First-principles data

Q: What does DFT-HSE06 give for interstitial H in diamond-cubic Ge [Fd-3m] (at the measured lattice, charge 0, spin 1/2, about D3d symmetry, nucleus: Ge with 4 Ge at 2.45 Å, 6.95 Å from the atom with the most spin, mean of 6 alike) (remark: this charge is never the stable one; probably depends on the cell's size; the isotropic part lacks core polarization)?
A: The smallest-magnitude principal value of the ⁷³Ge hyperfine tensor is -3.26 MHz, the intermediate-magnitude principal value of the ⁷³Ge hyperfine tensor is -3.30 MHz and the largest-magnitude principal value of the ⁷³Ge hyperfine tensor is -3.39 MHz.